Calculated properties

TiSSe [I212121] by PBEsol → hole effective mass (harmonic mean over directions) 0.770 m_0
TaZr4N4 [#87] by PET-OMat-S (machine-learned potential) → bulk modulus 218 GPa